First-principles data

[DFT-PBEsol] diamond cubic Si (Fd-3m, no. 227), Ag interstitial, net charge +1 e: distance from Ag to Si (the 4 nearest Si) = 2.49 Å, stretching force constant between Ag and Si (the 4 nearest Si) = 4.6 eV/Å², distance from Ag to Si (the 5th to 10th nearest Si) = 2.76 Å, stretching force constant between Ag and Si (the 5th to 10th nearest Si) = 1.7 eV/Å²